Calculated properties

| Formula | Symmetry | Case | Method | Isotropic ¹³C hyperfine coupling a [MHz] | Axial ¹³C hyperfine coupling b (A∥ = a + 2b) [MHz] | Net spin on the atom (in its Voronoi cell) [electrons] |
|---|---|---|---|---|---|---|
| 4H-SiC | P63mc | P on Si's site next to a vacancy of C, 4H polytype, charge 0, spin 1/2, on the quasi-cubic site of C and the quasi-cubic site of Si, about Cs symmetry, nucleus: C with 1 P at 1.86 Å and 3 Si at 1.89 to 1.91 Å, 4.78 Å from the atom with the most spin | DD-PBE0 on HSE06 geometries | 9.12 | 1.86 | 0.018 |